Simulation summary

DD-RSH-CAM run on cristobalite-like GeSe2 [I-42d], Pb on Ge's site finished: d_NN(Pb–Se) at q = +2 = 2.75 angstrom, distance of the Pb atom from the lattice site, charge +2 = 2.02 angstrom, d_NN(Pb–Se) at q = 0 = 2.60 angstrom, distance of the Pb atom from the lattice site, charge 0 = 0.03 angstrom, d_NN(Pb–Se) at q = -2 = 2.81 angstrom, distance of the Pb atom from the lattice site, charge -2 = 0.60 angstrom